DFT results

## AgMn(SO4)2 in #2
r2SCAN+U results
ΔHf: -1.50 eV/atom